First-principles data

B3LYP predicts that In2AsP [P-4m2] has a magnetic moment of 0.00 Bohr magnetons per atom.
r²SCAN gives orthorhombic Ba5Bi2O2 [Ima2] a magnetic moment of 0.00 Bohr magnetons per atom.
r²SCAN predicts that TaV2C2 [R-3m] has a magnetic moment of 0.00 Bohr magnetons per atom.
PBE0 predicts that orthorhombic Ca3Zr2O7 [Cmcm] has a magnetic moment of 0.00 Bohr magnetons per atom.